Computed values

Formula & Case & Theory & Remark & R(H-Cl) in the transition-state geometry, new bond [Å] & R(Al-O) in the transition-state geometry, new bond [Å] & Transition-state interatomic distance of the O–H bond broken in the reaction [Å] & Transition-state interatomic distance of the Al–Cl bond broken in the reaction [Å] & Lower bound on the imaginary vibrational wavenumber of the transition state [cm-1] \\
\hline
amorphous SiO2 with 4.1 OH per nm² & reaction O-H* + AlCl3 → O-AlCl2* + HCl (first ligand exchange), 1.45 nm² cell & r2SCAN+rVV10 & one patch of a glass that a learned potential made & 1.50 & 1.80 & 1.27 & 2.40 & 305 \\